Computed values

r2SCAN meta-GGA run on wurtzite GaN [P63mc], interstitial F, charge +1 finished: QTAIM charge of a single Ga atom 3.4 Å away from the defect centre = 1.63 e, QTAIM charge of a single N atom 4.3 Å away from the defect centre = -1.65 e